Computed values

* Ga₂TeSe in P6̄m2, No. 187: DFT (LDA) lowest optical phonon at the zone centre (negative if imaginary) 23.39 cm⁻¹
* intermetallic Ta₄Mo in I4/m, No. 87: DFT-PBEsol resistivity times mean free path, ρλ (in the basal plane) 7.194 10⁻¹⁶ Ω m², resistivity times mean free path, ρλ (along c) 4.584 10⁻¹⁶ Ω m², Poisson's ratio (Hill average) 0.354, longitudinal speed of sound in a polycrystal 4.431 km/s, transverse speed of sound in a polycrystal 2.104 km/s, elastic Debye temperature 273.2 K